Calculated properties

24R-SiC in R3m, Re substituting for Si (site 6 of 8), 4.17% Re by DFT-PBEsol → highest spin magnetic moment among all atomic sites 0.377 Bohr magnetons
NpO in Fm-3m by LDA+U → highest spin magnetic moment among all atomic sites 3.080 Bohr magnetons
monoclinic MgV2O6 in C2/m, neutral native Mg interstitial, periodic cell with 27 atoms by DFT-r2SCAN (remark: doubtful: the result may have an error that comes from the set-up or the analysis) → highest spin magnetic moment among all atomic sites 0.711 Bohr magnetons
K3WO3F3 in R3, Cl substituting for O, 1 in 9 by DFT-PBEsol (remark: doubtful: the result may have an error that comes from the set-up or the analysis) → highest spin magnetic moment among all atomic sites 0.404 Bohr magnetons
BaMoF6 in R-3m, (11-20) surface, 7.5 Å film by HISS → highest spin magnetic moment among all atomic sites 1.267 Bohr magnetons
monoclinic LiCrBr4 in P2/m, free-standing 2D crystal, 3L by PBEsol+SOC → highest spin magnetic moment among all atomic sites 2.934 Bohr magnetons, largest orbital moment magnitude on any atom 0.030 Bohr magnetons
tetragonal Cs2CaCl2I2 in I4/mmm, Te dopant on an I site, 1 of 10 replaced by DFT-r2SCAN (remark: doubtful) → highest spin magnetic moment among all atomic sites 0.662 Bohr magnetons
tetragonal HfTi2Pt4Sb4 in I-42m, Nb dopant on a Ti site, 1 of 8 replaced by DFT-HSE06 → highest spin magnetic moment among all atomic sites 0.670 Bohr magnetons